| compound | symmetry | method | energy of mixing from Cs2PdTe2 and Rb2PdTe2 in the Immm structure [meV/atom] |
|---|---|---|---|
| monoclinic CsRb3Pd2Te4 | C2 | vdW-DF-C09 | 2.892 |